Computed values

## Ba2FeNiF8 (space group Cm)
GGA-PBEsol results
avg. distance from Ni to its 6 NNs: 2.038 Å
avg. distance from Fe to its 6 NNs: 2.032 Å

## cupric selenide (CuSe) (space group F-43m), (1 1 0) surface, 7.6 Å film
r²SCAN results
vacuum work function: 5.74 eV

## c-elemental silicon, (0 0 1) surface, 6.8 Å film, hydrogen-capped
AM05 results
conduction band minimum below the vacuum level: 3.59 eV

## ordered W0.5Mo0.5Te2 (space group P21/m), point defect Sb_Te (site 4 of 4), 12.5% Sb
SCAN results
DOS near E_F (about ±0.4 eV): 0.296 states/eV per atom

## monoclinic HfO2 (space group P21/c), Ta substituting for Hf, 25% Ta
revPBE results
net spin magnetisation per cell: 0.998 Bohr magnetons
maximum site-projected spin moment: 0.578 Bohr magnetons

## Pd2Au3CuSbSi3 (space group Pm)
GGA-PBE results
remark: doubtful: it includes the strain energy of another functional's geometry
ΔH_mix relative to Pd2Au3Cu2Si3 (P2/m) and Pd2Au3Sb2Si3 (P2/m): 19.80 meV atom⁻¹

## CaF2 (space group Fm-3m)
GGA-PBEsol results
formation enthalpy: -3.94 eV atom⁻¹
observed: formation enthalpy -1219.6 kJ/mol

## NbVN2 (space group P3m1)
PET-OMat-S (machine-learned potential) results
lowest zone-centre optic mode frequency (negative when imaginary): 124.8 1/cm

## NiAs-type vanadium monophosphide, (10-10) surface, 10.7 Å film
PW91 results
DOS near E_F (about ±0.2 eV): 0.884 states/eV per atom

## 1T-RhTe2 (space group P-3m1), (11-20) surface, 9.8 Å film
r²SCAN results
DOS near E_F (about ±0.2 eV): 0.605 states/eV per atom

## lanthanum silver oxysulfide (LaAgOS) (space group P4/nmm), (1 0 0) surface, 4.1 Å film
PBE+D3(BJ) results
remark: doubtful: it includes the strain energy of another functional's geometry
surface energy: 0.94 J m-2

## ordered SnS1.5Te0.5 (space group Ima2), point defect Bi_Sn (next to 4 S and 2 Te), 12.5% Bi
DFT-LDA results
DOS near E_F (about ±0.4 eV): 0.237 states/eV per atom

## ordered Al0.25In0.75N (space group P63mc)
r²SCAN results
ΔH_mix relative to InN (P63mc) and AlN (P63mc): 26.12 meV atom⁻¹

## monoclinic aluminum orthoniobate (space group C2/m), (1 0 0) surface, 5.8 Å film
r²SCAN results
calculated energy band gap: 4.16 eV

## rock-salt zirconium(III) nitride (space group Fm-3m)
r²SCAN results
polycrystalline Poisson's ratio ν (Hill average): 0.251
polycrystalline longitudinal elastic wave velocity v_l: 8.096 km/s
transverse wave speed c_T in a polycrystalline solid: 4.665 km/s
Debye temperature from elastic wave velocities: 672.3 K
observed: Poisson's ratio 0.25, Debye temperature 515 K (B1, calorimetric, computed per mole of metal atoms only, low-temperature specific heat)

## orthorhombic tungsten monophosphide, point defect H_i⁰, 32-atom cell
GGA-PBE results
displacement d_max of the most displaced host atom: 0.057 Å